Computed values

| Crystal | Space group | Case | Functional | Remark | Result |
|---|---|---|---|---|---|
| monoclinic TiUSe4 | P2/m | - | r2SCAN+rVV10 | - | magnetic moment on the uranium atom 1.85 μB; magnetic moment on the titanium atom 0.22 μB |
| orthorhombic Ga2PtCa | Cmcm | (001) surface plane, Ga termination above CaPt | DFT (r2SCAN) | - | workfunction 4.20 eV |
| tetragonal In4CuAg3Te8 | P-4 | (101) surface plane, Te termination above Te, 2 In, Te, Te and 2 In and, on the other side, Ag termination above Ag and 2 Te | r2SCAN+rVV10 | - | mean surface energy γ 0.43 J/m2; mean tensile surface stress τ (in-plane average) 0.2 N/m |
| half-Heusler RuNbSb | F-43m | (100) surface plane, a half layer of Ru termination above NbSb, from the bulk band edges | DFT (r2SCAN) | - | electron affinity χ 3.66 eV |
| cubic Al3InAs4 | P-43m | vacancy on the Al sublattice | hybrid DFT (HSE06) | - | transition level ε(3+/+) measured from the VBM 0.46 eV; transition level ε(3+/+) measured down from the CBM 1.72 eV; transition level ε(+/−) measured from the VBM 0.82 eV; transition level ε(+/−) measured down from the CBM 1.36 eV; transition level ε(−/2−) measured from the VBM 0.94 eV; transition level ε(−/2−) measured down from the CBM 1.23 eV |
| rhombohedral Al2GaAgSc4 | R-3m | (0001) surface plane, Sc termination above Al | DFT (r2SCAN) | - | workfunction 2.75 eV |
| T-yttrium tantalate | I41/a | Mg replacing Y | r2SCAN with HSE06 band edges | - | transition level ε(+/−) measured from the VBM 0.99 eV; transition level ε(+/−) measured down from the CBM 5.06 eV |
| TiNb5C5 | C2/m | (001) surface, ending in NbC over NbC and TiC | DFT (r2SCAN) | - | workfunction 3.60 eV |
| orthorhombic Fe15Ge | Cmmm | (001) surface plane, Fe3Ge termination above 4 Fe and, on the other side, 4 Fe termination above 4 Fe and 4 Fe | DFT (r2SCAN) | - | mean surface energy γ 2.20 J/m2; mean tensile surface stress τ (in-plane average) 1.9 N/m |
| hexagonal Sr2NO6H3 | P-62m | self-trapped hole | DFT (r2SCAN) | - | polaron binding energy 0.91 eV; level position above the VBM 2.44 eV; lattice distortion energy 1.53 eV; hopping activation energy Ea 0.10 eV |
| AgGa(Te0.75S0.25)2 | I-42d | random alloy | r2SCAN+rVV10 | - | formation enthalpy -0.36 eV per atom |
| CdZnGe2As4 | I-4 | (100) surface, ending in 2 As over CdZnGe2, from the bulk band edges | hybrid DFT (HSE06) | - | electron affinity χ 4.36 eV |
| rhombohedral ZnInGaO4 (indium gallium zinc oxide) | R3m | Ag interstitial | hybrid DFT (HSE06) | - | emission FWHM at 300 K for electron capture in charge state +2 0.63 eV |
| rhombohedral Zn(NO3)2 (zinc nitrate) | R3 | - | r2SCAN+rVV10 | - | out-of-plane distance between a layer's outermost nuclei 2.59 angstrom; strain ε of the layer when freed from the bulk 0.2 %; interlayer d-spacing of the bulk 5.20 angstrom; nearest atom-pair distance across the interlayer gap 2.95 angstrom |
| Ca5Sn2As6 | Pbam | Co on Sn's site | hybrid DFT (HSE06) | - | transition level ε(0/−) measured from the VBM 0.13 eV; transition level ε(0/−) measured down from the CBM 0.67 eV; transition level ε(−/2−) measured from the VBM 0.18 eV; transition level ε(−/2−) measured down from the CBM 0.62 eV |
| orthorhombic Ag7Ca2 | Cmcm | neutral vacancy on the Ca sublattice, calcium chemical potential at its upper limit | DFT (r2SCAN) | - | defect formation energy without geometry optimisation 2.33 eV; change in total magnetization 0.0 μB |
| delta-gallium selenide | - | neutral vacancy on the Ga sublattice, Wyckoff position 2a at (0, 0, 0.08), Ga-rich limit | r2SCAN+rVV10 | - | E_f 2.66 eV |
| wurtzite aluminum nitride | - | Y replacing Al, under the most favorable growth conditions for the defect | r2SCAN with HSE06 band edges | - | charge-state +1 formation energy (EF at the VB maximum) 1.65 eV; charge-state 0 formation energy (EF at the VB maximum) 2.13 eV |
| Sr3MgTa2O9 | P-3m1 | (0001) surface, ending in half a plane of Mg over SrO3 | DFT (r2SCAN) | - | surface energy γ 1.45 J/m2 |
| tetragonal AlInAg2Te4 | I-4 | Al on the In site, under the most favorable growth conditions for the defect | r2SCAN+rVV10 with HSE06 band edges | - | defect formation energy at mid-gap 0.05 eV |
| beta-silicon triboride | - | Al replacing Si, Wyck. 8h, x/a = 0, y/b = 0.15, z/c = 0.0 | r2SCAN with HSE06 band edges | further charges may be stable | transition level ε(0/−) measured from the VBM 1.22 eV; transition level ε(0/−) measured down from the CBM 0.96 eV |
| tetragonal BaZrO3 (barium zirconate) | I4/mcm | Dy replacing Ba, under the most favorable growth conditions for the defect | r2SCAN with HSE06 band edges | further charges may be stable | charge-state +1 formation energy (EF at the VB maximum) -2.71 eV; charge-state 0 formation energy (EF at the VB maximum) 1.98 eV |
| AgAlSSe | I-42d | random alloy | DFT (r2SCAN) | - | formation enthalpy -0.82 eV per atom |
| orthorhombic CdYCsSe3 | Cmcm | Cd on the Cs site | r2SCAN+rVV10 with HSE06 band edges | - | ZPL energy for hole capture by the 0 charge state 1.66 eV; dFC (hole capture, initial charge state 0) 1.09 eV; vertical emission energy for radiative hole capture by the 0 state 0.57 eV; full width at half maximum of the emission band at 300 K for hole capture at charge 0 0.56 eV |
| Ba2LaNb0.25Bi0.75O6 | C2/m | random alloy | DFT (r2SCAN) | - | average Nb–O bond length 2.01 angstrom; average Bi–O bond length 2.11 angstrom |
| 3C-silicon carbide | - | migration of the Au interstitial, singly positive | hybrid DFT (HSE06) | this method missed its lab check | migration energy for three-dimensional diffusion 1.85 eV |
| C8H20Cl4N2Pb | P21/c | N vacancy | r2SCAN+rVV10 with HSE06 band edges | further charges may be stable; By its imaginary polar vibration the perfect crystal would distort at 0 K, and these numbers are for the undistorted form | transition level ε(+/−) measured from the VBM 0.89 eV; transition level ε(+/−) measured down from the CBM 3.00 eV |
| rhombohedral Ga2CaAs2 | R-3m | Ca and Ga on each other's sites, charge: 0 | DFT (r2SCAN) | - | defect formation energy E_form of a closely spaced antisite pair 2.53 eV |
| α-aluminum oxide | - | complex of Ge replacing Al and C replacing Al | PBE0 | C_Al–Ge_Al(-6) has rearranged away from the named sites; some electrons of C_Al–Ge_Al(-6) may be the host's own; C_Al–Ge_Al(-6) may not be converged; the host may rearrange around C_Al(-3); some electrons of Ge_Al(-3) may be the host's own | Eb (energy released on pairing) for C(Al)^{3-} + Ge(Al)^{3-} → (C(Al)-Ge(Al))^{6-} 1.72 eV |
| Ag2InGaSe4 | I-4 | Ag on In's site | r2SCAN+rVV10 with HSE06 band edges | further charges may be stable | no. of unpaired e⁻ (charge 0) 2; no. of unpaired e⁻ (charge -1) 1; no. of unpaired e⁻ (charge -2) 0.00 |
| hexagonal Ga3RhSc3Ge2 | P-62m | (11-20) surface plane, Ga termination above 2 Sc and, on the other side, 2 Ga termination above RhGe2 | DFT (r2SCAN) | - | mean surface energy γ 1.22 J/m2; mean tensile surface stress τ (in-plane average) 1.0 N/m |
| rhombohedral Si5O(PO4)6 (silicon oxide phosphate) | R-3 | Cu interstitial | r2SCAN with HSE06 band edges | - | full width at half maximum of the emission band at 300 K for hole capture at charge -1 0.85 eV |